DFT results

We ran MACE-MPA-0 (machine-learned potential) on the (100) facet of orthorhombic silver metagermanate [Cmc2₁] (4.8 Å film) and found that its surface energy is 0.20 J/m2.

When the (010) surface of TiV2C2 [Immm] (6.0 Å film) is calculated with HISS (remark: doubtful: it includes the strain energy of another functional's geometry), the surface energy is 2.48 J/m2.

When the (10-10) surface of La3AgAl3Ge2 [P-62m] (18.9 Å film) is calculated with r2SCAN, the surface energy is 0.92 J/m2.

When the (010) facet of orthorhombic Mg-Sc-Sn compound Mg₂ScSn₃ [Cmmm] (14.3 Å film) is calculated with r²SCAN+D3(BJ)-ATM, the surface energy is 0.59 J/m2.

We ran r2SCAN on the (112̄0) facet of rhombohedral ordered Mg₀.₈Zn₀.₂Se [R3m] (4.1 Å film) and found that its surface energy is 0.43 J/m2.

We ran MACE-MPA-0 (machine-learned potential) on the (11-20) surface of Si5C3 [P3m1] (4.8 Å film) and found that its surface energy is 1.61 J/m2.

We ran optB88-vdW on the (010) facet of monoclinic AlGaNSb [Cc] (7.5 Å film) (remark: doubtful: it includes the strain energy of another functional's geometry) and found that its surface energy is 0.66 J/m2.

When the (100) surface of VMoTaO6 [P-421m] (9.5 Å film) is calculated with PBEsol, the surface energy is 1.42 J/m2.

We ran HISS on the (001) facet of triclinic As₂Co₂CuO₈ [P1̄] (12.4 Å film) (remark: doubtful: it includes the strain energy of another functional's geometry) and found that its surface energy is 0.42 J/m2.

We ran HSE06 on the (112̄0) facet of trigonal ordered Mg₀.₂₅Zn₀.₇₅Te [P3m1] (8.7 Å film) and found that its surface energy is 0.24 J/m2.

We ran r2SCAN on the (112̄0) facet of trigonal AsKO₆Se [P312] (9.7 Å film) and found that its surface energy is 0.56 J/m2.

When the (001) facet of tetragonal YScSi (yttrium scandium silicide) [I4/mmm] (7.6 Å film) is calculated with HSE06 (remark: doubtful: it includes the strain energy of another functional's geometry), the surface energy is 1.00 J/m2.

We ran r2SCAN on the (110) facet of monoclinic CHf₂N₃Nb₂ [P2/m] (13.3 Å film) and found that its surface energy is 2.15 J/m2.

When the (100) surface of Ca6GaAl [I4/mmm] (5.2 Å film) is calculated with HISS (remark: doubtful: it includes the strain energy of another functional's geometry), the surface energy is 0.54 J/m2.

We ran HSE06 on the (010) facet of orthorhombic Sc₂CuSe (scandium copper selenide) [Cmcm] (10.5 Å film) (remark: doubtful: it includes the strain energy of another functional's geometry) and found that its surface energy is 0.32 J/m2.

We ran r²SCAN+SOC on the (110) surface of BaCaZn [P4/mmm] (5.5 Å film) (remark: doubtful: it includes the strain energy of another functional's geometry) and found that its surface energy is 0.44 J/m2.

When the (100) facet of tetragonal Ba-Au compound Ba₂Au [I4/mcm] (11.8 Å film) is calculated with PBEsol, the surface energy is 0.28 J/m2.

When the (001) facet of tetragonal Ir-Ni compound IrNi [I4₁/amd] (11.2 Å film) is calculated with r2SCAN, the surface energy is 3.14 J/m2.

When the (100) surface of MgLaAgSi2 [I-4m2] (8.5 Å film) is calculated with PET-OMAD-S (machine-learned potential), the surface energy is 1.11 J/m2.

We ran HSE03+SOC on the (110) facet of tetragonal Ta-Pt-Zn compound TaPtZn₂ [P4mm] (6.0 Å film) (remark: doubtful: it includes the strain energy of another functional's geometry) and found that its surface energy is 1.75 J/m2.

When the (112̄0) facet of rhombohedral Ca-Pd-Au-Ag compound Ca₄PdAu₂Ag [R3̄m] (5.0 Å film) is calculated with r2SCAN, the surface energy is 0.63 J/m2.

When the (010) facet of orthorhombic BiCaNa₃Sb₂Sr₂ [Amm2] (20.9 Å film) is calculated with PBEsol, the surface energy is 0.65 J/m2.

We ran HSE06 on the (11-20) surface of In3AlAs2Sb2 [P3m1] (6.6 Å film) (remark: doubtful: it includes the strain energy of another functional's geometry) and found that its surface energy is 0.40 J/m2.

We ran r²SCAN+rVV10 on the (112̄0) facet of rhombohedral Pt-Au-Ag compound PtAuAg₂ [R3̄m] (8.4 Å film) (remark: doubtful: it includes the strain energy of another functional's geometry) and found that its surface energy is 1.65 J/m2.